compound, symmetry, system, method, result
AgAlSiO4, I-4, -, DFT-PBEsol, lowest ω_opt(Γ) (< 0 if imaginary) 76.11 cm-1; average ε_∞ 3.077; orientationally averaged refractive index in the long-wavelength limit 1.754; Δn (n_e − n_o) -0.004
Ga₆InN₂As₅, Cm, -, PET-OMat-S (machine-learned potential), lowest ω_opt(Γ) (< 0 if imaginary) 45.75 cm-1
ordered In₀.₅Al₀.₅P₀.₅As₀.₅, Pmm2, pressurized to 6 GPa, DFT-PBEsol, lowest ω_opt(Γ) (< 0 if imaginary) 62.17 cm-1; average ε_∞ 10.08; orientationally averaged refractive index in the long-wavelength limit 3.174
TiVMn₄, P3̄m1, -, DFT-PBEsol, lowest ω_opt(Γ) (< 0 if imaginary) 118.3 cm-1
Ir₇Al, I4/mmm, -, DFT-PBEsol, lowest ω_opt(Γ) (< 0 if imaginary) 101.5 cm-1
CuGa₂Te₄, I4̄2m, orthorhombic Fmm2 starting geometry, DFT-PBEsol, lowest ω_opt(Γ) (< 0 if imaginary) 57.67 cm-1
Rh5Cu3, Cmmm, -, DFT-PBEsol, lowest ω_opt(Γ) (< 0 if imaginary) 92.10 cm-1
LaYScAlO₆, R3, "biaxial ε_∥ = +1.6%, (0001) plane", DFT-PBEsol, lowest ω_opt(Γ) (< 0 if imaginary) 116.3 cm-1; average ε_∞ 4.721; orientationally averaged refractive index in the long-wavelength limit 2.173; Δn (n_e − n_o) -0.111